Computed values

Calculations on the Zr vacancy on Al-terminated P6/mmm Zr4Al3(0001) (unreconstructed surface, lowest-energy termination) with DFT-PBEsol (remark: the same calculation in r2SCAN missed its lab check on pure metals' adatoms; its lowest form is Al vacancy plus Al on Zr's site) yield a saddle-point energy for migration relative to the initial site of 2.98 eV, a diffusion activation energy including the defect formation energy, for the stoichiometric crystal at 300 °C of 6.02 eV and a saddle-point energy relative to the unreconstructed defect of 2.52 eV.

With r²SCAN+rVV10, we obtain for atomic Cl adsorbed on fluorinated wurtzite ZnO(0001), with 5.6 bridging F per nm² (coverage 0.92 per nm²) (remark: a self-trapped state could be lower; the gap nearly closes, so it's sensitive to the cell and method; the slab has an unscreened polarization field; a bond of the surface opens) a net atoms-in-molecules (Bader) charge on the adsorbate of -0.62 e, an adsorbate-induced shift of the vacuum level of 0.52 eV and an absolute net spin population of the adsorbate from Hirshfeld analysis of 0.00 Bohr magnetons.